DFT results

compound	symmetry	case	functional	result
Mg3HfCo8	P3m1	Au substituting for Co (site 2 of 4), 1 in 24	DFT (r2SCAN)	near-Fermi-level density of states (DOS, window half-width ≈ 0.4 eV) 0.807 states/eV per atom; spin polarization near E_F -53.65 %; net spin magnetisation per cell 33.12 μB; maximum site-projected spin moment 1.811 μB
ZrGa2-type Al2Ti	-	Ru incorporated on the Al sublattice (site 1 of 3), sublattice concentration 1/24	r²SCAN+rVV10	near-Fermi-level density of states (DOS, window half-width ≈ 0.4 eV) 0.509 states/eV per atom
hexagonal Cr3Hf2Si	P63/mmc	Y incorporated on the Hf sublattice, doped with 25% yttrium	SCAN+rVV10	near-Fermi-level density of states (DOS, window half-width ≈ 0.4 eV) 0.962 states/eV per atom
tetragonal AlZr2Mg	P4/mmm	-	TM	near-Fermi-level density of states (DOS, window half-width ≈ 0.4 eV) 0.773 states/eV per atom
NbSe2	P63/mmc	Al substituting for Nb (site 1 of 2), 1 in 12	rVV10	near-Fermi-level density of states (DOS, window half-width ≈ 0.4 eV) 0.633 states/eV per atom
Mg3WPt12	P4/mmm	Sn substituting for Mg (site 1 of 2), 1 in 6	hybrid DFT (HSE06)	near-Fermi-level density of states (DOS, window half-width ≈ 0.4 eV) 0.477 states/eV per atom
hexagonal GeSi2C2Sn	P63mc	neutral antisite Sn on the Si sublattice (3-fold site), 36-atom supercell	hybrid DFT (HSE06)	near-Fermi-level density of states (DOS, window half-width ≈ 0.4 eV) 0.091 states/eV per atom
tetragonal SnGaAg2Se4	I-4	neutral missing Ag atom (site 2 of 2), 40-atom supercell	TM	near-Fermi-level density of states (DOS, window half-width ≈ 0.4 eV) 0.208 states/eV per atom
monoclinic La6GeBi2Te3	C2/m	-	hybrid DFT (HSE06)	near-Fermi-level density of states (DOS, window half-width ≈ 0.4 eV) 0.311 states/eV per atom
monoclinic InCuAg4	Cm	neutral missing In atom (13-fold site), 36-atom supercell	DFT (r2SCAN)	near-Fermi-level density of states (DOS, window half-width ≈ 0.4 eV) 0.276 states/eV per atom
tetragonal ZnSc2La	P4/mmm	Zr incorporated on the Sc sublattice, sublattice concentration 1/16	r²SCAN+SOC	near-Fermi-level density of states (DOS, window half-width ≈ 0.4 eV) 1.113 states/eV per atom
monoclinic VRbOI4	C2/m	-	r²SCAN+D3(BJ)	near-Fermi-level density of states (DOS, window half-width ≈ 0.4 eV) 0.376 states/eV per atom; spin polarization near E_F 5.67 %; maximum site-projected spin moment 1.315 μB